When NbScO4 in P-4m2, no. 115 is calculated with AM05 (remark: doubtful), the electron effective mass m* is 0.60 m_e. When HfTi7Si8 in Pm is calculated with DFT-r2SCAN, the volume per atom is 15.0 Å3/atom. We ran DFT-PBEsol on InSb in Pmmn, no. 59 and found that its density of states within about 0.2 eV of the Fermi energy is 0.443 states/eV per atom and its average Fermi velocity is 10.39 10⁵ m/s. We ran PBE+D3(BJ) on TiPS3 in R-3, no. 148 (biaxial ε∥ = +1%, (0001) plane) and found that its magnetic moment per atom is 0.12 μB per atom. We ran vdW-DF-C09 on Sn2PbBaO6 in P4/mmm, no. 123 and found that its electron effective mass m* is 0.21 m_e. When ordered Ta0.25Nb0.75As0.5P0.5 in Cm, no. 8 (biaxial ε∥ = -2%, (001) plane) is calculated with DFT-PBEsol, the volume per atom is 16.0 Å3/atom. When LaLuTe6 in Amm2, no. 38 (ε_[100] = -2.4%, uniaxial) is calculated with PBE+D3(BJ), the density of states within about 0.2 eV of the Fermi energy is 0.242 states/eV per atom, the strain energy per atom is 2.451 meV atom⁻¹ and the applied uniaxial stress (σ > 0 for tension) is -1.288 GPa. We ran SevenNet-0 (machine-learned potential) on Mg2TlGaI8 in Cmmm (remark: doubtful: it relaxed to a cell whose proportions differ from the given one's by over 8%) and found that its formation energy from the elements is -0.84 eV atom⁻¹.